When hexagonal YSF (10-10) on cubic CaS (100) is calculated with r²SCAN+rVV10 with HSE06 band edges, the valence band offset (film relative to the substrate) is -1.07 eV and the conduction band offset (film relative to the substrate) is -0.931 eV.
When rhombohedral B (11-20) on trigonal GeO2 (01-11), lattice match 2 is calculated with r²SCAN+rVV10 with HSE06 band edges, the valence band offset (film relative to the substrate) is 4.92 eV and the conduction band offset (film relative to the substrate) is 1.54 eV.